First-principles data

NbPd2Al in P4/mmm, no. 123 was studied in hybrid DFT (HSE06) (remark: doubtful: the average over energy may be far from the value at the Fermi level itself, and can even change the other way), where its density of states within about 0.4 eV of the Fermi level equals 0.485 states/eV per atom.

Within DFT (PBEsol), a K-for-Ba substitution (next to 3 Ba, 12 Mg and 1 Sr) in Ba3SrMg8 in P3m1, no. 156 (1 in 9) is found to have a density of states within about 0.4 eV of the Fermi level of 0.800 states/eV per atom.

Cu in Fm-3m, no. 225 was studied in hybrid DFT (HSE06), where its density of states within about 0.4 eV of the Fermi level equals 0.230 states/eV per atom.

Within HISS, a neutral In vacancy defect (site 4 of 4) in In9SnBi2 in P4/mmm, no. 123 (24-atom cell) is found to have a density of states within about 0.4 eV of the Fermi level of 0.441 states/eV per atom.

Within BEEF-vdW, an In-for-Ga substitution in W2Rh9Ga in P4/mmm, no. 123 (1 in 4) is found to have a density of states within about 0.4 eV of the Fermi level of 0.717 states/eV per atom.

A neutral Nb vacancy (next to 3 Cu, 1 Ru and 4 W) in Nb4W2RuCu in R-3m (32-atom cell) was studied in hybrid DFT (HSE06), where its density of states within about 0.4 eV of the Fermi level equals 0.463 states/eV per atom.

Within optPBE-vdW, SrAgIn2 in Cmcm, no. 63 is found to have a density of states within about 0.4 eV of the Fermi level of 0.407 states/eV per atom.

PtPd4Ni4 in I4/mmm, no. 139 was studied in TM, where its density of states within about 0.4 eV of the Fermi level equals 1.258 states/eV per atom, its spin polarisation near the Fermi level equals -60.22 % and its largest spin moment on one atom equals 0.904 μB.

A Ni-for-Fe substitution in FeN2 in Pnnm, no. 58 (1 in 8) was studied in hybrid DFT (HSE06), where its density of states within about 0.4 eV of the Fermi level equals 0.144 states/eV per atom.

Within DFT (r2SCAN), a Sn-for-As substitution in Ti2As in Pnma, no. 62 (1 in 8) is found to have a density of states within about 0.4 eV of the Fermi level of 0.824 states/eV per atom.

Ni2PdAu3Zn6 in I4mm, no. 107 was studied in DFT (LDA), where its density of states within about 0.4 eV of the Fermi level equals 0.368 states/eV per atom.

Within DFT (r2SCAN), Ti4MoAl3 in P4/mmm is found to have a density of states within about 0.4 eV of the Fermi level of 0.772 states/eV per atom.

Within DFT (LDA), MnPt4Co5 in P4/m, no. 83 is found to have a density of states within about 0.4 eV of the Fermi level of 1.528 states/eV per atom, a spin polarisation near the Fermi level of -22.66 % and a largest spin moment on one atom of 2.840 μB.

Neutral Nb on the W site in Nb5WC3 in P3m1, no. 156 (36-atom cell) was studied in DFT (PBEsol), where its density of states within about 0.4 eV of the Fermi level equals 0.460 states/eV per atom.

Pd3Te8 in R-3, no. 148 was studied in optPBE-vdW, where its density of states within about 0.4 eV of the Fermi level equals 0.531 states/eV per atom.

MoPt3Pd3 in P63/m, no. 176 was studied in r2SCAN+rVV10, where its density of states within about 0.4 eV of the Fermi level equals 0.820 states/eV per atom.

A Zr-for-Sc substitution (site 1 of 2) in Sc3Te4 in Cmmm, no. 65 (1 in 12) was studied in DFT (PBEsol), where its density of states within about 0.4 eV of the Fermi level equals 0.404 states/eV per atom.

Within DFT (r2SCAN), a neutral Au-on-Sn antisite in Pd9AuSn2 in P4/mmm (24-atom cell) is found to have a density of states within about 0.4 eV of the Fermi level of 0.786 states/eV per atom.

Nb5SiAs2 in I4/mcm, no. 140 was studied in optB88-vdW, where its density of states within about 0.4 eV of the Fermi level equals 0.562 states/eV per atom.

The neutral P self-interstitial in Y2RuNi3P4 in P-4m2, no. 115 (30-atom cell) was studied in DFT (PBEsol), where its density of states within about 0.4 eV of the Fermi level equals 0.424 states/eV per atom.

An In-for-Sn substitution in Ag2CuSn in Pmmn, no. 59 (12.5% In) was studied in DFT (LDA), where its density of states within about 0.4 eV of the Fermi level equals 0.276 states/eV per atom.

ZnPbS2 in P4/mmm was studied in DFT (r2SCAN), where its density of states within about 0.4 eV of the Fermi level equals 0.175 states/eV per atom and its energy of mixing from PbS and ZnS in the Fm-3m structure equals 235.8 meV/atom.

ZnPb3Se4 in Pm-3m, no. 221 was studied in DFT (r2SCAN), where its density of states within about 0.4 eV of the Fermi level equals 0.177 states/eV per atom.

Within DFT (LDA), a neutral Te vacancy defect (next to 1 Mo and 2 V) in Mo3VS4Te4 in Imm2, no. 44 (24-atom cell) is found to have a density of states within about 0.4 eV of the Fermi level of 0.354 states/eV per atom.

Within r2SCAN+SOC, a Sc-for-Hf substitution (site 1 of 2) in Hf4Zr2C5 in R-3m, no. 166 (1 in 12) is found to have a density of states within about 0.4 eV of the Fermi level of 0.322 states/eV per atom.

Hg substituting for Al (13-fold site) in MnNi2Al3 in P4/mmm (1 in 12) was studied in rev-vdW-DF2, where its density of states within about 0.4 eV of the Fermi level equals 0.501 states/eV per atom, its spin polarisation near the Fermi level equals -8.83 %, its net spin moment of the cell equals 9.722 μB and its largest spin moment on one atom equals 2.507 μB.

A N-for-O substitution in SrLa2AlO in P2/m, no. 10 (1 in 6) was studied in DFT (r2SCAN), where its density of states within about 0.4 eV of the Fermi level equals 0.464 states/eV per atom.

A Na-for-vanadium substitution in orthorhombic perovskite CaVO3 (1 in 8) was studied in OFR2, where its density of states within about 0.4 eV of the Fermi level equals 0.293 states/eV per atom.

Within BLYP, a H-for-O substitution (site 1 of 4) in HfW2TiO8 in Cmm2, no. 35 (12.5% H) is found to have a density of states within about 0.4 eV of the Fermi level of 0.399 states/eV per atom.

A S-for-Se substitution (site 1 of 3) in Sn5TeSe5 in P-1, no. 2 (1 in 15) was studied in r2SCAN+D3(BJ)-ATM, where its density of states within about 0.4 eV of the Fermi level equals 0.390 states/eV per atom.

MgAu8Al2 in P-1, no. 2 was studied in WC, where its density of states within about 0.4 eV of the Fermi level equals 0.231 states/eV per atom.

TiCu3S4 in P-43m, no. 215 was studied in DFT (r2SCAN), where its density of states within about 0.4 eV of the Fermi level equals 0.692 states/eV per atom.